Simulation summary

We ran PET-MAD corrected by r2SCAN, by classical dynamics on KCuSc2Te4 [P2/m] (element: Cu, temperature: 600, vacancies: 0) and found that its log Dtr (or upper bound) for Cu in the ideal lattice from DFT-corrected MLIP MD at T = 600 K is -5.34 cm²/s, its log10 partial ionic conductivity of copper at 600 K with no defects introduced (DFT-corrected force-field MD, value or upper bound) is -1.26 S/cm and its Arrhenius activation energy of copper diffusivity in the pristine bulk crystal from MD simulations using a DFT-corrected machine-learning potential is 0.22 eV.